Computed values

An ordered monolayer of the phosphonic acid C12H11O3P (R-PO(OH)2 → RPO3H* + H*, R = biphenyl-4-yl, H* on a surface anion) on pristine GaN(10-10) (2.43 molecules per nm², 2 per cell) was studied in optB88-vdW on rev-vdW-DF2 geometries (remark: not checked against measurements; protons moved, so the layer isn't quite the equation's product), where its average reaction energy per adsorbate (uncoated surface and gas as reference, negative = favourable) equals -5.94 eV.

Within BEEF-vdW on rev-vdW-DF2 geometries, an ordered monolayer of the carboxylic acid C19H38O2 (R-COOH → RCOO* + ½ H2, R = octadecyl) on pristine Co(0001) (5.44 molecules per nm², 2 per cell) (remark: not checked against measurements) is found to have an average reaction energy per adsorbate (uncoated surface and gas as reference, negative = favourable) of -1.70 eV and a bare-substrate work function of 5.14 eV.